Calculated properties

Within harmonic transition-state theory on RPBE//rev-vdW-DF2, the reaction HCN(a) → CN(a) + H(a) on Al-terminated γ-TiAl(110) is found to have a log10 of the forward rate coefficient in s⁻¹ at 200 °C of 3.0, a log10 of the forward rate coefficient in s⁻¹ at 300 °C of 4.8, a log10 of the forward rate coefficient in s⁻¹ at 400 °C of 6.1, a log10 of the site-normalized backward rate constant in s⁻¹ at unit coverages, 300 °C of 5.5 and a log10 of the reactive uptake coefficient per gas-surface collision at T = 300 °C of 0.0. polar orthorhombic (Pca21) Hf0.5Zr0.5O2 with Sr on 3.12% of the cation sites and compensating vacancies on 1.56% of the O sites ((001) film at 0% biaxial strain, one quasi-random Zr16Hf15SrO63 cell) was studied in PBEsol (remark: not checked against measurements), where its calculated electronic band gap (counting any defect levels) equals 3.59 eV. Bi at the Cu(111)/TiN(111) coincidence interface with N-terminated TiN (area per solute 0.66 nm², supercell with 4:3 surface cells, rotation angle 30°, in-plane strains in TiN of -2.4% and -2.4%) was studied in r2SCAN (remark: not checked against measurements; an idealized interface, with no sites tried inside the TiN), where its min E_seg vs. substitutional solute in bulk Cu (E_seg < 0: segregation favored) equals 0.19 eV. the gas-phase ion-pair formation e⁻ + Fe(C4H6)(CO) → Fe(CO)⁻ + 1,3-C4H6⁺ + e⁻ (ligand: butadiene) was studied in r²SCAN-D4//ωB97X-D3(BJ) (remark: not checked against measurements), where its reaction threshold energy from thermochemistry at 0 K equals 10.35 eV.